Computed values

At the PBEsol at r2SCAN's lattice level, a pair made of the H interstitial and the In vacancy (H_i–V_In) in CuAu-I ordered As2GaIn (mostly random alloy modeled as a (001) monolayer superlattice of In and Ga, -1 charge state, Cs point symmetry) shows a bond length H-As (at the defect, 64-site cell, one k-point) of 1.552 Å.